DFT results

initially unpassivated rhodium (111) surface with sulfur adsorbed to an areal density of 1.3 atoms/nm², periodic surface cell, 0.75 nm² in area by r2SCAN+rVV10 (remark: from a provisional projection; r2SCAN+rVV10's magnetism here may be an artefact) -> mean S–Rh pair ICOHP at the fcc adsorption site (added S coordinated by 3 Rh) -3.41 eV, average S-Rh bond order (ICOBI) for added S at an fcc hollow site bonded to 3 Rh 0.57